First-principles data

GW (G₀W₀@LDA) predicts that CsCl-type BaS has a calculated smallest direct gap of 2.932 eV. Measurements on BaS (NaCl structure, Fm-3m) find a smallest direct gap of 3.94 eV (2 K, at X).